First-principles data

the indium bismuth antimonide In4Bi3Sb (P-43m) was studied in revTPSS (remark: doubtful: it includes the strain energy of another functional's geometry), where its enthalpy of mixing ΔH_mix from the F-43m end members InSb and InBi equals 3.743 meV/atom.